Calculated properties

Compound; Case; Functional; Remark; Quadrupole coupling C_Q of ⁷¹Ga [MHz]
reduced-density amorphous InGaZnO4 (ρ = 4.75 g cm⁻³); "Ga atom (bonded to 4 O; 2.94 Å from the defect) at an O vacancy (charge 0; the missing O was bonded to 1 In, 2 Ga and 1 Zn; nearest metals Ga at 1.6 Å, In at 2.1 Å, Ga at 2.2 Å, Zn at 2.5 Å and Ga at 2.9 Å)"; LAK on r2SCAN geometries; "such values missed their lab check; a learned potential made the glass"; -15.2